Calculated properties

crystal  space group  system  theory  QP band gap E_g (G0W0/HSE06, with SOC) [eV]  splitting between majority- and minority-spin CBMs (HSE06-based G0W0, SOC included) [eV]  onset of unoccupied d states measured from E_C (G0W0+SOC, HSE06 starting point) [eV]
Mn₂FeO₃  I4̄m2  start: HSE06  spin-polarised G0W0 from HSE06 (with PBEsol+U's spin-orbit coupling added)  1.17  0.00  2.50
MgMnGe₂O₆  R3  start: HSE06  spin-polarised G0W0 from HSE06 (with r²SCAN+U's spin-orbit coupling added)  5.16  0.00  2.26
LaCu₂O₄  C2/c  start: HSE06  spin-polarised G0W0 from HSE06 (with r²SCAN+U's spin-orbit coupling added)  2.16  0.05  0.00
NiO  Fm-3m  start: HSE06  spin-polarised G0W0 from HSE06 (with r²SCAN+U's spin-orbit coupling added)  5.00  0.00  0.52